Computed values

carbon-doped oxide (SiCOH) with one CH3 per Si (amorphous Si22C22O33H66 model), one CH4 molecule, diffusion bottleneck in a single cell, its center 1.79 Å from the closest atom of the guest-free glass, closest contact d(H–O) = 2.25 Å by PBE0-D3(BJ) on r2SCAN+rVV10 geometries (remark: not checked against measurements; the glass is a bond-switching model; one of the path's saddles is unconfirmed, so the barrier may be too low; a lower path may be missing) => barrier to permeation (highest point of the easiest path through the glass, relative to the free gas) 0.32 eV, barrier to diffusion (highest point of the easiest path through the glass, relative to the lowest site) 0.62 eV